Q: What does r²SCAN shifted to the HSE06 gap give for NaO₈Pa₂U [F222, #22]?
A: The a-axis refractive index at 589 nm is 2.25, the n (E ∥ b, λ = 589 nm) is 2.19 and the index of refraction along c at a wavelength of 589 nm is 2.22.

Task: estimate the r²SCAN+U shifted to the HSE06 gap result for Cr₃Mn₃O₁₆Te₂ [P1, #1].
Answer: principal refractive index at 589 nm (axis inclined 25° to c) 2.38, index of refraction at 589 nm along a principal axis tilted 39° from a 2.65 and principal refractive index at 589 nm (24° from b) 2.69

Q: What does r²SCAN shifted to the HSE06 gap give for AcAgF₈K₂ [P1̄, #2]?
A: The principal refractive index at 589 nm (42° from b) is 1.45, the principal refractive index at 589 nm (axis inclined 36° to c) is 1.66 and the index of refraction at 589 nm along a principal axis tilted 35° from a is 1.70.

Q: What does r²SCAN shifted to the HSE06 gap give for AsBaNaO₄ [P3m1, #156]?
A: The RI at 589 nm (polarization ⊥ c) is 1.72 and the index of refraction along c at a wavelength of 589 nm is 1.76.

Task: estimate the r²SCAN+U shifted to the HSE06 gap result for Br₈CeCsSn₂ [P1̄, #2].
Answer: index of refraction at 589 nm along a principal axis tilted 44° from a 1.82, principal refractive index at 589 nm (axis inclined 12° to c) 1.88 and principal refractive index at 589 nm (44° from b) 1.91

Task: estimate the r²SCAN+rVV10 shifted to the HSE06 gap result for CsCaNdBr6 [P-31c].
Answer: RI at 589 nm (polarization ⊥ c) 1.75 and index of refraction along c at a wavelength of 589 nm 1.74

Q: What does r²SCAN+rVV10 shifted to the HSE06 gap give for C₁₃H₁₈O₃ [P2₁, #4]?
A: The n (E ∥ b, λ = 589 nm) is 1.63, the principal refractive index at 589 nm (axis inclined 26° to c) is 1.70 and the index of refraction at 589 nm along a principal axis tilted 33° from a is 1.77.

Task: estimate the r²SCAN+rVV10 shifted to the HSE06 gap result for Rb2CeYSe4 [P2/m].
Answer: RI (λ = 589 nm, ⊥ ab plane) 2.08, n (E ∥ b, λ = 589 nm) 2.18 and a-axis refractive index at 589 nm 2.19

Task: estimate the r²SCAN+rVV10 shifted to the HSE06 gap result for NaP₂Se₆V [C2, #5].
Answer: principal refractive index at 589 nm (axis inclined 11° to c) 2.54, index of refraction at 589 nm along a principal axis tilted 28° from a 2.80 and n (E ∥ b, λ = 589 nm) 3.11

Q: What does r²SCAN+rVV10 shifted to the HSE06 gap give for Tl3Sm2TbS6 [C2/m]?
A: The a-axis refractive index at 589 nm is 2.76, the n (E ∥ b, λ = 589 nm) is 2.76 and the RI (λ = 589 nm, ⊥ ab plane) is 2.83.

Q: What does r²SCAN+rVV10 shifted to the HSE06 gap give for BaS₃Se [P2₁/m, #11]?
A: The principal refractive index at 589 nm (axis inclined 5° to c) is 2.26, the refractive index at 589 nm nearly parallel to a* is 2.62 and the n (E ∥ b, λ = 589 nm) is 2.95.

Q: What does r²SCAN+rVV10 shifted to the HSE06 gap give for Br₅Cs₂FPb₂ [Amm2, #38]?
A: The a-axis refractive index at 589 nm is 2.28, the n (E ∥ b, λ = 589 nm) is 1.96 and the index of refraction along c at a wavelength of 589 nm is 2.22.